Computed values

With r2SCAN+rVV10//rev-vdW-DF2, we obtain for CCHCHC adsorbed on Rh(211) precovered with 5.6 O per nm² (1.07 nm² cell) (remark: the same calculation in rev-vdW-DF2 missed its lab check on clean surfaces; the layer rearranges into a higher form than its reference, and a lower one may exist; the search may have missed a lower arrangement of the layer; the slab's lower magnetic state isn't used) a formation energy with CH4(g) and H2(g) as reference states of 4.85 eV and a ΔE_ads relative to the clean surface (positive = weaker adsorption) of 0.84 eV.
Calculations on aqueous scission of the Si-Si bond in Si(OH)2-Si by OH⁻ together with N(CH3)4⁺ on the edge of a 10-atom silicon cage terminated with H, a cluster model of Si (100) (3 further explicit waters, etchant at 1 mol/L, its parts already together, associative path) with LC-ωPBE-D3(BJ)/SMD//B3LYP-D4 (remark: this method missed its lab check) yield an activation free energy at 25 °C (largest rise from the reactants or any earlier minimum) of 57.6 kJ/mol and a log10(k_Eyring/s⁻¹) per bond at 25 °C with 1 mol/L pre-associated etchant of 2.7.
With r2SCAN+rVV10, we obtain for FE Hf0.5Zr0.5O2(111) (Pca2_1) between (111)-oriented rhodium plates with no voltage across them (6 cation planes thick, ordered alloy, fcc Rh strained to fit the film, abrupt single-domain model, polarization counted from cubic fluorite, with 1/2 H added for each outermost cation at its top interface, polarized away from the top interface) (remark: not checked against measurements) a P_z(mid-film structure) − P_z(cubic fluorite) at zero field of 32.1 μC/cm², a displacement field D in the middle of the film of 32.2 μC/cm², a perpendicular strain ε_⊥ at the centre of the film, measured from bulk with the same in-plane lattice of 0.0 % and a bulk value of the average out-of-plane cation–anion polar shift of 0.17 Å.
With DFT-HSE06, we obtain for interstitial oxygen in S3SeZn4 (space group P-43m) (an ordered alloy) (remark: a lower state may be missing; a charge may not be stable; this method missed its lab check on levels) a ZPL (e⁻ capture at q = +1) of 2.71 eV, a lattice reorganization energy λ (e⁻ capture, initial q = +1) of 0.62 eV, an average vibrational quantum for electron capture by a centre of charge +1 of 65 meV, a Huang–Rhys factor (lower bound) for electron capture in the +1 charge state of 9.5, a classical barrier for nonradiative electron capture in the +1 charge state of 1.76 eV and an E_em (radiative e⁻ capture, initial charge +1) of 2.09 eV.
With transition-state theory with Eckart tunneling on r2SCAN-D4//ωB97X-D3(BJ), we obtain for the abstraction Al(CH3)3(g) + CF3(g) → Al(CH2)(CH3)2(g) + CHF3(g) a log10 of the high-pressure-limit rate constant (cm³ molecule⁻¹ s⁻¹) at 100 °C of -16.0, a log10 of the high-pressure-limit rate constant (cm³ molecule⁻¹ s⁻¹) at 200 °C of -15.7, a log10 of the high-pressure-limit rate constant (cm³ molecule⁻¹ s⁻¹) at 300 °C of -15.4 and a log10 of the high-pressure-limit rate constant (cm³ molecule⁻¹ s⁻¹) at 400 °C of -15.2.
With HSE06 on r2SCAN+rVV10 geometries, we obtain for 2H-phase MoTe2 (P63/mmc) with 4.17% Ta-for-Mo substitution (dopant concentration 5.4×10²⁰ cm⁻³) (bulk layered crystal, periodic array of neutral dopants, at the undoped r2SCAN+rVV10 lattice, no spin-orbit coupling) (remark: this method missed its lab check) a calculated ΔE_g on doping (host-like band edges) of -0.037 eV.
Calculations on a short-circuited Mo(110)/wurtzite Al0.67Sc0.33N(0001)/Mo(110) capacitor (8 cation planes thick, ordered alloy with zigzag chains of the rarer cation, bcc Mo strained to fit the film, abrupt single-domain model, with Ru in place of the metal of the electrode's first plane at its top interface, polarized toward the top interface) with r2SCAN+rVV10 (remark: not checked against measurements; an electrode reconstructed) yield a zero-field surface-normal polarization of the local structure at mid-thickness (layered hexagonal P6₃/mmc phase taken as P = 0) of 108.5 μC/cm², a displacement field D in the middle of the film of 109.2 μC/cm² and a perpendicular strain ε_⊥ at the centre of the film, measured from bulk with the same in-plane lattice of 0.4 %.
Calculations on the band of the Si-O stretch of OH bonded to Si (mixed with the motion of the slab's own bonds; the higher in wavenumber of 2 such; 2 modes per cell) at the reacting site after the step O-H* + SiMe2(NMe2)2 → O-SiMe(NMe2)2* + CH4 on hydroxylated α-cristobalite SiO2(101) (single silanols, 4.9 OH/nm²) (1.6 nm² cell) with rev-vdW-DF2 (remark: not checked against measurements; the product may have lower forms) yield an absolute IR intensity A per cell (E-field perpendicular to the surface) of 54 km/mol.
Calculations on a Zn atom (bonded to 4 O; 3.22 Å from the defect) at an O vacancy (charge +2; the missing O was bonded to 3 In and 1 Zn; nearest metals In at 2.2 Å, Zn at 2.2 Å, In at 2.5 Å, In at 2.5 Å and Zn at 3.2 Å) in amorphous indium-zinc oxide (1:2 In:Zn) with DFT-r2SCAN (remark: such values missed their lab check; a learned potential made the glass; includes a lasting rearrangement of the glass) yield a C_Q(⁶⁷Zn) of 24.6 MHz and a quadrupole asymmetry parameter η of 0.49.
Calculations on initially clean InP(110) after adsorption of 2.7 N atoms per nm² (1.47 nm² cell) with r2SCAN+rVV10 (remark: a rebuilt layer, which a real surface needn't reach) yield a mean Bader charge (added N bonded to 2 In and 1 P, with at least one of those over 0.6 Å above it) of -1.84 e, a mean N-In bond length (added N bonded to 2 In and 1 P, with at least one of those over 0.6 Å above it) of 2.205 Å and a mean N-P bond length (added N bonded to 2 In and 1 P, with at least one of those over 0.6 Å above it) of 1.582 Å.
Calculations on the reaction SiH2I2* → SiH2I* + I* on Co/Si-terminated CoSi(100) precovered with 2.6 acac per nm² (1.56 nm² cell, acac: acetylacetonate) with r2SCAN+rVV10//rev-vdW-DF2 (remark: the same calculation in rev-vdW-DF2 missed its lab check on clean surfaces' barriers; the slab's lower magnetic state isn't used; the clean surface's cell may differ in width) yield a transition-state destabilization relative to the clean surface, both energies referenced to the gas (positive = less stable) of 1.70 eV.
With r2SCAN+rVV10, we obtain for an O atom (in C4CrO4; bonded to C, and to Ir of the surface) of reacted Cr(CO)6 (split into C4CrO4 (on Ir), CO2 (with O from the slab, with no bond to the surface) and CO (on Ir)) on Ir(111) slab with a p(2×2) array of O adatoms in threefold fcc positions (¼ monolayer) (coverage 0.98 per nm²) (remark: other products may be lower) an O–C bond length of 1.21 Å, an oxygen–iridium bond distance to the surface of 2.23 Å and a z coordinate relative to the highest non-hydrogen atom of the slab without adsorbate of 0.9 Å.